Formula; Space group; Case; Method; Remark; Result
Ge2SbTe4; P-1, No. 2; Se replacing Te (Se(Te)) (5-fold site), site fraction 1/20; r2SCAN; doubtful: it includes the strain energy of another functional's geometry; energy of substitution -0.14 eV
Sc5Rh6Ga; Immm; (001) surface, 20.0 Å film; GAM; -; workfunction 3.78 eV
Cd5ZnS3Se3; Cm; neutral Cd vacancy (site 2 of 5), 24-atom cell, from the pure elements; LDA; doubtful: it includes the strain energy of another functional's geometry; formation energy E_f 3.59 eV
MgSc2Zn; P4/mmm, No. 123; -; r2SCAN; -; heat of formation -0.23 eV per atom
Ca4PdAg; P4/mcc, No. 124; Pt replacing Pd (Pt(Pd)), site fraction 1/4; HSEsol; -; average DOS within approximately ±0.4 eV of the Fermi level 0.552 states/eV per atom
Rb2AgCoCl6; Fm-3m, No. 225; O replacing Cl (O(Cl)), site fraction 1/24; r2SCAN; doubtful: the run may have ended in a false, metastable or unconverged electronic or spin state; energy of substitution 0.77 eV
1T-TiTe2; -; 2D sheet, 1 monolayer; LDA; -; energy of cleavage 0.33 J/m²
NaInSi2O6; C2/c, No. 15; (0 0 1) facet, film thickness 7.7 Å; HSE06; -; surface energy 1.28 J/m²
RhGaSe3; -; neutral Rh vacancy in a sheet, 20-atom cell; TASK; doubtful: the cell, or its vacuum, may be too small for this result; "net spin magnetization integrated over the cell 1 Bohr magnetons; maximum spin magnetic moment on a single atom 0.291 Bohr magnetons"
Bi5SbS3Te6; -; As substituting for Te (site 2 of 6) in a sheet, 1 in 12; HSE06; doubtful: it includes the strain energy of another functional's geometry; energy of substitution 1.30 eV
Ge6Si5C; Pmm2; In substituting for Si (site 2 of 5), 1 in 20; PBEsol; -; average DOS within approximately ±0.4 eV of the Fermi level 0.115 states/eV per atom
SrMoF6; Fm-3m, No. 225; -; PBEsol; -; "spin polarization ratio near the Fermi energy 100 %; maximum spin magnetic moment on a single atom 1.234 Bohr magnetons"